Calculated properties

Calculations on F6 Rb2 Ti1 [P63mc] with r2SCAN yield an E_f of -3.53 eV atom⁻¹.